DFT results

According to BLYP, the (110) surface of rock-salt ZnO [Fm-3m] (7.7 Å film) (remark: doubtful: it includes the strain energy of another functional's geometry) has a surface formation energy of 1.1 J m⁻². According to GGA-PBEsol, a HfZrO4(100) slab [#4] (15.1 Å film) has a surface formation energy of 1.7 J m⁻². At the PET-OMat-S (machine-learned potential) level, the (110) surface of Fe3NiB2 [Fmm2] (3.6 Å film) shows a surface formation energy of 2.4 J m⁻². According to PW91, the (110) surface of Cu2HgZn [Pmmm] (8.6 Å film) (remark: doubtful: it includes the strain energy of another functional's geometry) has a surface formation energy of 0.8 J m⁻². According to r2SCAN+D3(BJ), the (11-20) surface of ilmenite CdSnO3 [R-3] (8.2 Å film) (remark: doubtful: it includes the strain energy of another functional's geometry) has a surface formation energy of 1.5 J m⁻². At the AM05 level, the (311) surface of Sr [Im-3m] (5.1 Å film) (remark: doubtful: it includes the strain energy of another functional's geometry) shows a surface formation energy of 0.6 J m⁻². At the GGA-PBEsol level, a CoAuGeSi(100) slab [#31] (7.1 Å film) shows a surface formation energy of 1.3 J m⁻². According to MACE-MPA-0 (machine-learned potential), a V2CN(110) slab [#123] (8.3 Å film) has a surface formation energy of 1.1 J m⁻². According to r²SCAN, an orthorhombic Cu2GeSe3(010) slab (11.9 Å film) (remark: doubtful: it includes the strain energy of another functional's geometry) has a surface formation energy of 0.3 J m⁻². At the MACE-MPA-0 (machine-learned potential) level, a BiCu(11-20) slab [#194] (6.6 Å film) shows a surface formation energy of 0.5 J m⁻². According to PET-MAD-S 1.6 (machine-learned potential), a NaLiAl2S4(11-20) slab [#156] (5.8 Å film) has a surface formation energy of 0.3 J m⁻². At the PET-OMat-S (machine-learned potential) level, an In2Ga3P2As3(010) slab [#44] (8.1 Å film) shows a surface formation energy of 0.6 J m⁻². At the GGA-PBEsol level, an alpha-Pt2Si(100) slab (7.9 Å film) shows a surface formation energy of 1.9 J m⁻². At the GGA-PBEsol level, a WMoN(110) slab [#74] (7.4 Å film) shows a surface formation energy of 3.0 J m⁻². At the SevenNet-0 (machine-learned potential) level, a WMoGeSi3(010) slab [#38] (4.6 Å film) shows a surface formation energy of 1.1 J m⁻². According to MACE-MPA-0 (machine-learned potential), an Ir3Pt(010) slab [#59] (7.7 Å film) has a surface formation energy of 2.6 J m⁻².